Simulation summary

With r2SCAN+rVV10, we obtain for Ca₃NaN (P6₃/mmc) a calculated VBM–CBM gap of 0.00 eV.
Calculations on TaCuBr₃Cl₃ (R3) with HSE06 yield a calculated VBM–CBM gap of 2.05 eV.
Calculations on SnBa₃KSb (Pmc2₁) with HSE06 yield a calculated VBM–CBM gap of 0.62 eV.
With r2SCAN+D4, we obtain for BC₂N (Pmm2) a calculated VBM–CBM gap of 2.01 eV. In experiments on BC2N (phase not stated), the band gap is 2.0 eV.
Calculations on AlH₆P₃O₆ (R3̄) with r2SCAN yield a calculated VBM–CBM gap of 6.48 eV.
Calculations on RbGeI3 (R3c) (start: r²SCAN) with GW (G0W0 from r2SCAN) yield a calculated VBM–CBM gap of 1.71 eV.
With HSE06, we obtain for BaBr₂ (barium bromide) (P3̄m1) a calculated VBM–CBM gap of 5.45 eV.
Calculations on WCaP₂ (P6₃/mmc) with HSE06 yield a calculated VBM–CBM gap of 0.00 eV.